DFT results

Hf1 Mo1 N5 Ti2 Zr1 in Cm; PET-OMAD-S (machine-learned potential); E_form: -1.61 eV atom⁻¹